M06-SX gives neutral silver on the lanthanum site (17-fold site) in monoclinic La3Ag5Zn6 (C2/m, No. 12) (28-atom cell) a density of states within about 0.4 eV of the Fermi level of 0.374 states/eV per atom.
DFT-PBEsol gives aluminum at the zinc position in hexagonal La6CoZn2 (P-62m, No. 189) (1 in 6) a density of states within about 0.4 eV of the Fermi level of 1.161 states/eV per atom.
MS-PBEl gives Ti3MoSi4 (Cmc21) a density of states within about 0.4 eV of the Fermi level of 0.560 states/eV per atom.
r2SCAN-L predicts that La2Cu2O5 (Pbam) has a density of states within about 0.4 eV of the Fermi level of 0.250 states/eV per atom.
DFT-r2SCAN gives monoclinic FrAgF5 (C2/m, No. 12) (remark: doubtful: the k-points may have missed a band edge, or a crossing of bands) a density of states within about 0.4 eV of the Fermi level of 0.065 states/eV per atom.
r2SCAN+D3(BJ) gives indium at the tantalum position (next to 6 S) in triclinic TaWS3Se (P1, No. 1) (1 in 4) (remark: doubtful: the cells may differ in a second way, such as a distortion that only some of them made, so their differences needn't come from the stated change) a density of states within about 0.4 eV of the Fermi level of 0.385 states/eV per atom.
rev-vdW-DF2 predicts that hafnium at the tungsten position in tetragonal WCrCo2 (P4/mmm, No. 123) (1 in 8) has a density of states within about 0.4 eV of the Fermi level of 0.976 states/eV per atom.
DFT-HSE06 gives La3Sn4Bi (I4/mcm) a density of states within about 0.4 eV of the Fermi level of 0.464 states/eV per atom.